Relaxed structures from a DFT study of one Kr atom on free-standing graphene with a 16-atom hole (four rings, fused as in pyrene) whose 10 rim atoms are replaced by O

They can include metastable forms, forms that only their symmetry keeps from distorting, and reference structures, such as a clean host or a free molecule. Many lattices were held, and may come from another functional. Learned potentials proposed many of the starting structures, and made any amorphous part.

A sheet (102 C, 1 Kr and 10 O atoms), relaxed in r2SCAN+rVV10:
113
Lattice="19.6483 0 0 -9.8242 17.0159 0 0 0 14" pbc="T T F"
C 14.191 0.335 0.017
O 4.271 0.441 0.02
C 6.733 0.359 0.019
C 9.214 0.358 0.018
C 11.695 0.352 0.017
C 14.209 1.74 0.018
C 4.346 1.803 0.02
C 6.768 1.766 0.019
C 9.229 1.769 0.019
C 11.713 1.765 0.018
O 3.12 2.416 0.02
C 12.958 2.45 0.018
C 5.525 2.483 0.019
C 7.991 2.472 0.019
C 10.47 2.48 0.018
O 15.412 2.454 0.02
C 3.04 3.846 0.019
O -1.743 3.913 0.02
O 0.543 3.904 0.019
C 5.515 3.915 0.018
C 7.992 3.902 0.018
C 10.467 3.89 0.018
C 12.948 3.876 0.018
C 15.428 3.852 0.019
C 1.821 4.549 0.018
C 4.279 4.588 0.018
C 6.749 4.612 0.018
C 9.22 4.603 0.018
C 11.709 4.591 0.018
C 14.188 4.581 0.018
C 16.636 4.57 0.019
C -0.601 4.66 0.019
C -3.045 6.004 0.018
C -0.602 6.021 0.017
C 1.845 5.994 0.017
C 4.294 6.014 0.017
C 6.758 6.029 0.017
C 9.22 6.029 0.017
C 11.696 6.018 0.017
C 14.159 6.001 0.018
C -1.844 6.739 0.018
C 0.644 6.728 0.017
C 3.072 6.72 0.017
C 5.528 6.731 0.017
C 7.994 6.737 0.017
C 10.455 6.741 0.017
C 12.918 6.72 0.017
C 15.373 6.724 0.017
C 0.63 8.145 0.017
C 3.076 8.147 0.016
C -4.286 8.152 0.017
C -1.844 8.151 0.017
C 5.532 8.158 0.016
C 7.988 8.161 0.016
C 10.448 8.155 0.016
C 12.913 8.15 0.017
C -3.072 8.871 0.017
C -0.606 8.866 0.017
C 1.853 8.861 0.017
C 4.31 8.864 0.016
C 6.766 8.874 0.016
C 9.212 8.877 0.016
C 11.685 8.871 0.017
C 14.127 8.869 0.017
C -5.532 10.298 0.017
C -3.076 10.302 0.018
C -0.613 10.28 0.017
C 1.848 10.285 0.016
C 4.313 10.29 0.016
C 6.769 10.302 0.016
C 9.198 10.294 0.016
C 11.685 10.283 0.017
C -4.317 11.02 0.018
C -1.854 11.003 0.018
C 0.622 10.993 0.017
C 3.084 10.992 0.016
C 5.548 11.007 0.016
C 7.997 11.028 0.016
C 10.443 11.001 0.017
C 12.887 11.017 0.017
C -4.346 12.44 0.018
C -1.867 12.43 0.018
C 0.622 12.418 0.017
C 3.092 12.41 0.016
C 5.563 12.433 0.016
C 10.442 12.363 0.018
C -6.794 12.451 0.018
C 8.02 12.472 0.017
C -3.106 13.145 0.019
C -0.625 13.132 0.018
C 1.849 13.12 0.016
C 4.326 13.106 0.016
O 9.299 13.118 0.018
O 11.584 13.109 0.018
C -5.586 13.169 0.019
C 6.802 13.176 0.016
C -0.629 14.541 0.018
C 1.85 14.549 0.016
C 4.316 14.538 0.016
O -5.569 14.567 0.019
C -3.116 14.571 0.019
O 6.721 14.606 0.017
C 5.495 15.218 0.017
C -4.367 15.281 0.019
C -1.871 15.256 0.019
C 0.612 15.252 0.017
C 3.073 15.255 0.016
O 5.571 16.58 0.018
C -4.35 16.686 0.02
C -1.853 16.669 0.019
C 0.628 16.663 0.017
C 3.108 16.663 0.017
Kr 19.033 0.369 0.083

A sheet (102 C, 1 Kr and 10 O atoms), relaxed in r2SCAN+rVV10:
113
Lattice="19.6483 0 0 -9.8242 17.0159 0 0 0 14" pbc="T T F"
Kr 19.519 0.005 7.029
C 11.687 0.349 6.973
C 14.183 0.333 6.974
O 4.263 0.438 6.974
C 6.726 0.356 6.973
C 9.206 0.356 6.973
C 14.201 1.738 6.974
C 4.338 1.8 6.973
C 6.76 1.764 6.973
C 9.221 1.767 6.973
C 11.705 1.763 6.973
O 3.112 2.413 6.973
C 12.95 2.448 6.973
C 5.518 2.48 6.973
C 7.983 2.47 6.973
C 10.462 2.478 6.973
O 15.403 2.452 6.974
C 3.032 3.843 6.972
C 15.42 3.85 6.974
O -1.751 3.91 6.974
O 0.535 3.901 6.973
C 5.507 3.912 6.972
C 7.984 3.899 6.972
C 10.459 3.887 6.972
C 12.94 3.874 6.973
C 1.813 4.546 6.973
C 4.271 4.585 6.972
C 6.742 4.609 6.972
C 9.212 4.601 6.972
C 11.701 4.589 6.973
C 14.18 4.578 6.973
C 16.628 4.567 6.974
C -0.608 4.656 6.974
C -3.053 6.002 6.974
C -0.609 6.018 6.974
C 1.837 5.991 6.973
C 4.286 6.012 6.971
C 6.75 6.027 6.971
C 9.212 6.026 6.972
C 11.688 6.016 6.973
C 14.151 5.999 6.973
C -1.851 6.736 6.975
C 0.636 6.725 6.974
C 3.065 6.717 6.971
C 5.521 6.729 6.971
C 7.986 6.734 6.971
C 10.447 6.739 6.972
C 12.91 6.717 6.973
C 15.366 6.721 6.974
C -4.293 8.15 6.974
C -1.851 8.148 6.975
C 0.622 8.142 6.974
C 3.068 8.144 6.972
C 12.905 8.148 6.973
C 5.524 8.155 6.971
C 7.98 8.158 6.971
C 10.44 8.153 6.973
C -3.079 8.868 6.975
C -0.614 8.863 6.975
C 1.846 8.858 6.973
C 4.302 8.861 6.972
C 6.758 8.872 6.971
C 9.204 8.874 6.972
C 11.677 8.868 6.973
C 14.12 8.866 6.974
C -5.539 10.295 6.974
C -3.084 10.299 6.975
C -0.62 10.277 6.975
C 1.84 10.282 6.973
C 4.306 10.287 6.972
C 6.761 10.299 6.972
C 9.19 10.291 6.973
C 11.678 10.28 6.973
C -4.325 11.017 6.974
C -1.862 11 6.975
C 0.614 10.99 6.974
C 3.077 10.99 6.973
C 5.54 11.004 6.972
C 7.989 11.025 6.973
C 10.435 10.998 6.973
C 12.879 11.014 6.974
C -6.802 12.449 6.974
C -4.354 12.438 6.974
C -1.875 12.427 6.974
C 0.614 12.416 6.974
C 3.085 12.407 6.973
C 5.555 12.431 6.973
C 10.435 12.36 6.974
C 8.012 12.47 6.973
C -3.113 13.142 6.974
C -0.633 13.129 6.974
C 1.842 13.117 6.974
C 4.319 13.104 6.973
O 9.291 13.115 6.974
O 11.577 13.106 6.975
C -5.594 13.166 6.975
C 6.794 13.173 6.973
C -0.636 14.538 6.974
C 1.843 14.546 6.974
C 4.309 14.536 6.974
O -5.577 14.564 6.975
C -3.124 14.569 6.974
O 6.714 14.603 6.974
C 0.605 15.249 6.974
C 5.488 15.216 6.974
C -4.375 15.278 6.974
C -1.879 15.254 6.974
C 3.066 15.253 6.974
O 5.563 16.578 6.975
C -4.357 16.683 6.974
C -1.861 16.667 6.973
C 0.62 16.66 6.973
C 3.101 16.66 6.974
